First-principles data

WC run on MgAg2TeSe4 in Imma, Imma order with 62% unlike pairs (remark: doubtful: it includes the strain energy of another functional's geometry) finished: relative energy vs. the Imma ordering with 46% heteroatomic pairs = 8.321 meV per atom